Simulation summary

[rev-vdW-DF2] Al(iPr-amd)(C2H5) adsorbed on Al/Cu-terminated θ-CuAl2(101), iPr-amd: N,N'-diisopropylacetamidinate: maximum C-N bond length within the adsorbate = 1.51 angstrom